rev-vdW-DF2 run on SiO adsorbed on the O-precovered (14.5 nm⁻²), Si-terminated (112) surface of tetragonal MoSi2, 1.24 nm² cell (remark: the surface itself rearranges; the layer rearranges into a higher form than its reference, and a lower one may exist; the layer has a lower arrangement that the search missed; may include a further rebuilding of the surface) finished: shortest bond from adsorbate O to surface Si = 1.67 Å, shortest bond from adsorbate Si to surface Si = 2.41 Å, shortest bond from adsorbate Si to surface Mo = 2.79 Å, O-Si bond length within the adsorbate = 1.69 Å
r2SCAN+rVV10 run on acetic acid adsorbed on bare Si0.5Ge0.5(100), with buckled dimers (p(2×2)), coverage 0.82 per nm², intact (remark: one random arrangement of the alloy) finished: shortest bond from adsorbate O to surface Si = 1.81 Å, largest change in C-O bond length on adsorption = -0.069 Å, largest change in O-H bond length on adsorption = 0.064 Å, largest change in C-C bond length on adsorption = -0.016 Å
rev-vdW-DF2 run on OH adsorbed on the mixed nickel/silicon-terminated (111) face of NiSi already covered with 10.4 oxygen atoms per square nanometer, 1.16 nm² cell (remark: the surface itself rearranges; the layer rearranges into a lower form than its reference; the search may have missed a lower arrangement of the layer; may include a further rebuilding of the surface) finished: shortest bond from adsorbate O to surface Si = 1.64 Å, O-H bond length within the adsorbate = 0.97 Å
r2SCAN+rVV10 run on MeCHO adsorbed on dried amorphous SiO2, with strained, exposed Si and 1.4 free OH per nm², coverage 0.69 per nm², intact (remark: one small patch, and a learned potential made the glass; the surface is metastable, as it has a lower form; at best metastable, as a reacted form is lower in r2SCAN+rVV10) finished: shortest bond from adsorbate O to surface Si = 1.84 Å, largest change in C-O bond length on adsorption = 0.035 Å, largest change in C-C bond length on adsorption = -0.034 Å, largest change in C-H bond length on adsorption = 0.017 Å